Simulation summary

According to PET-MAD, on structures that it relaxed and DFT didn't, the (100) facet of monoclinic Co3 Hf1 Si2 (space group C2/m, #12) (remark: on the second side of (100), next to Co and Hf) has a MLIP energy of adjacent coadsorbed H₂O fragments (MLIP-relaxed structures) of -2.50 eV. According to PET-MAD, on structures that it relaxed and DFT didn't, the (110) facet of orthorhombic Fe2 Ga1 Ni5 (space group Fmmm, #69) (remark: on (110), O next to Fe, H to Ni) has a MLIP energy of adjacent coadsorbed H₂O fragments (MLIP-relaxed structures) of -1.00 eV.